Computed values

At the PBEsol+D3(BJ) level, a substitutional magnesium impurity at the copper site in infinite-layer CaCuO2 (25% Mg substitution) shows an electronic density of states near the Fermi level (within about 0.4 eV) of 0.151 states/eV per atom.

According to rev-vdW-DF2, a neutral vacant zinc site in Ca4Cu3Zn [Pmm2] (supercell of 32 atoms) has an electronic density of states near the Fermi level (within about 0.4 eV) of 0.621 states/eV per atom.

At the HSEsol level, a neutral Ta vacancy (4-fold site) in Ta4IrC2 [Cmcm] (42-atom cell) shows an electronic density of states near the Fermi level (within about 0.4 eV) of 0.381 states/eV per atom.

According to OFR2, Ru substituting for Co in Co2FeSi [Fm-3m] (1 in 16) has an electronic density of states near the Fermi level (within about 0.4 eV) of 0.842 states/eV per atom, a spin polarisation near the Fermi level of -62.44 % and a maximum spin magnetic moment on a single atom of 2.874 Bohr magnetons.

At the TM level, a substitutional bismuth impurity at the silicon site (next to 6 Ti) in WTi5C4Si2 [P3m1] (1 out of 8) shows an electronic density of states near the Fermi level (within about 0.4 eV) of 0.317 states/eV per atom.

According to r2SCAN meta-GGA, C substituting for B in Ba3Pt7B2 [C2/m] (1 in 6) has an electronic density of states near the Fermi level (within about 0.4 eV) of 0.303 states/eV per atom.

At the DFT (PBEsol) level, a substitutional gallium impurity at the silicon site (site 3 of 5) in Si5C [P2/m] (1 out of 20) shows an electronic density of states near the Fermi level (within about 0.4 eV) of 0.200 states/eV per atom.

At the optPBE-vdW level, Sb substituting for As (site 2 of 2) in Sc5As4Se [C2/m] (1 in 12) shows an electronic density of states near the Fermi level (within about 0.4 eV) of 0.255 states/eV per atom.

According to MS-PBEl, AgIn4 [I4/mmm] (remark: doubtful) has an electronic density of states near the Fermi level (within about 0.4 eV) of 0.389 states/eV per atom.

At the DFT (PBEsol) level, P substituting for Se (next to 2 Mn and 3 Ni) in a sheet of MnCoNiSe3 (1 in 18) (remark: doubtful) shows an electronic density of states near the Fermi level (within about 0.4 eV) of 0.659 states/eV per atom, a spin polarisation near the Fermi level of 13.15 %, a cell spin magnetic moment of 5.193 Bohr magnetons and a maximum spin magnetic moment on a single atom of 2.352 Bohr magnetons.

According to rVV10, a substitutional zinc impurity at the gold site in gold difluoride [Cmce] (1 out of 8) has an electronic density of states near the Fermi level (within about 0.4 eV) of 0.437 states/eV per atom.

At the TM level, CrFe2Ni5 [I4/mmm] shows an electronic density of states near the Fermi level (within about 0.4 eV) of 1.111 states/eV per atom, a spin polarisation near the Fermi level of -9.45 % and a maximum spin magnetic moment on a single atom of 2.478 Bohr magnetons.

At the HSE12s level, a substitutional sulfur impurity at the nitrogen site (next to 6 Mo) in TiMo3N4 [P6_3/mmc] (1 out of 16) shows an electronic density of states near the Fermi level (within about 0.4 eV) of 0.440 states/eV per atom.

At the r2SCAN meta-GGA level, La6AuAg [C2/m] shows an electronic density of states near the Fermi level (within about 0.4 eV) of 1.246 states/eV per atom.

At the r2SCAN+D3(BJ) level, the neutral nitrogen self-interstitial in Ca2HfTaN4 [P2/m] (supercell of 32 atoms) shows an electronic density of states near the Fermi level (within about 0.4 eV) of 0.191 states/eV per atom.

According to mBEEF, a substitutional iodine impurity at the sulfur site (site 3 of 7) in TaW3S7Te [P1] (1 out of 14) has an electronic density of states near the Fermi level (within about 0.4 eV) of 0.186 states/eV per atom.